Computed values

Q: What does PBEsol give for ordered Ba0.5Ca0.5S (R-3m) (remark: without LO-TO splitting)?
A: The highest zone-center phonon frequency is 244 cm-1.

Q: What does PBEsol give for Mo2CrMn3 (R-3m)?
A: The formation energy is -0.05 eV/atom.

Q: What does SCAN+rVV10 give for GeF3 (Fm-3m)?
A: The formation energy is -2.41 eV/atom.

Q: What does r2SCAN give for Mg3CdO4 (Cmmm) (at 10 GPa)?
A: The lowest optical phonon at the zone centre (negative if imaginary) is 168.0 cm⁻¹, the mean lattice thermal conductivity at 300 K is 14.16 W/(m K) and the mean lattice thermal conductivity at 300 K with a single isotope of each element is 14.81 W/(m K).

Task: estimate the HISS result for TaSi2 (P4/nmm).
Answer: density of states within about 0.2 eV of the Fermi level 0.249 states/eV per atom

Q: What does optPBE-vdW give for TiNb2Al9 (Fmmm) (under an applied pressure of 10 GPa)?
A: The density of states within about 0.4 eV of the Fermi level is 0.276 states/eV per atom.

Q: What does PBEsol give for Hf2ZrGa3Al6 (Fmmm) (under an applied pressure of 4 GPa)?
A: The lowest optical phonon at the zone centre (negative if imaginary) is 79.25 cm⁻¹.

Q: What does vdW-DF-cx give for Ga3AlN3As (Pm)?
A: The density of states within about 0.4 eV of the Fermi level is 0.054 states/eV per atom.

Task: estimate the LDA result for Hg3SSeTe (Cm).
Answer: lowest optical phonon at the zone centre (negative if imaginary) 20.61 cm⁻¹

Task: estimate the PBEsol result for Ta2ZrWC2 (P3m1) (lattice parameters set to Ta2NbWC2 values).
Answer: density of states within about 0.2 eV of the Fermi level 0.328 states/eV per atom, Drude plasma energy (mean over directions) 2.466 eV, Drude plasma energy (in the basal plane) 2.636 eV, Drude plasma energy (along c) 2.085 eV, resistivity times mean free path, ρλ (mean over directions) 26.23 10⁻¹⁶ Ω m² and resistivity times mean free path, ρλ (in the basal plane) 23.08 10⁻¹⁶ Ω m²

Task: estimate the r2SCAN result for Cd5SeTe4 (I-4) (remark: doubtful).
Answer: lattice thermal conductivity along the c axis at 300 K 4.721 W/(m K)

Task: estimate the HSE06 result for Y2SnC (R-3m).
Answer: calculated band gap 0.00 eV